compound; space group; system; method; theoretical lowest direct bandgap [eV]
KMgAs; P4/nmm; +3% biaxial strain in the (100) plane; DFT-LDA; 0.664